formula & case & method & remark & standard Gibbs energy change at 25 °C [kJ/mol] \\
\hline
aqueous conversion of [Ca(H3SiO4)(H2O)6]⁺ (capped octahedral, singlet, ligand bound by 1 O, protonated at O ×3) to [Ca(H3SiO4)(H2O)7]⁺ (dodecahedral, singlet, ligand bound by 1 O, protonated at O ×3) & balanced by liquid water; ligand, in any protonation state: silicate & ωB97M-V/SMD//B3LYP-D4 with 12 explicit outer waters and a learned potential's vibrations & not checked against measurements; unsure by about 10 kJ/mol & 7.0 \\
aqueous conversion of [In(C4H4O6)(OH)(H2O)2] (distorted octahedral, singlet, ligand bound by 1 alcohol OH and 2 carboxyl O, protonated at alcohol O and coordinated alcohol O) to [In(C4H4O6)(OH)(H2O)3] (octahedral, singlet, ligand bound by 1 alcohol OH and 1 carboxyl O, protonated at alcohol O and coordinated alcohol O) & balanced by liquid water; ligand, in any protonation state: L-tartrate & ωB97M-V/SMD//B3LYP-D4 with no outer waters & not checked against measurements & 14.4 \\